- S in place of Si at the MoSi2(110) (tetragonal) / TiN(111) (Ti-terminated) coincidence interface, one solute atom per 0.71 nm², with TiN strained 0.9% and 0.6% to fit a 4:9 surface-cell match at 0.1° rotation: r2SCAN (remark: not checked against measurements; an idealized interface, with no sites tried inside the TiN; the conductor would break within itself first) FS segregation energy on the TiN side of the fracture with respect to substitutional solute in bulk MoSi2 (negative favors segregation) -4.25 eV